{"formula": "CrMn2Ni", "sg": "Fm-3m", "case": "(110) surface, 4.0 Å film", "xc": "GGA-PBEsol", "remark": "doubtful", "nearest-neighbor distance averaged over all atoms [Å]": 2.430, "film thickness measured between the outermost atomic centers [Å]": 2.259, "separation of the closest pair of atoms [Å]": 2.425}
{"formula": "Sc2Au4ZnGa(11-20)", "sg": "R-3m", "case": "9.2-Å-thick slab", "xc": "r²SCAN", "nearest-neighbor distance averaged over all atoms [Å]": 2.703, "film thickness measured between the outermost atomic centers [Å]": 7.760, "separation of the closest pair of atoms [Å]": 2.620}
{"formula": "RuRh2Pd(110)", "sg": "P4/mmm", "case": "7.6-Å-thick slab", "xc": "r²SCAN", "nearest-neighbor distance averaged over all atoms [Å]": 2.584, "film thickness measured between the outermost atomic centers [Å]": 5.806, "separation of the closest pair of atoms [Å]": 2.529}
{"formula": "Ba2MgAu", "sg": "P4/mmm", "case": "(110) surface, 5.7 Å film", "xc": "r²SCAN", "nearest-neighbor distance averaged over all atoms [Å]": 3.278, "film thickness measured between the outermost atomic centers [Å]": 3.177, "separation of the closest pair of atoms [Å]": 3.230}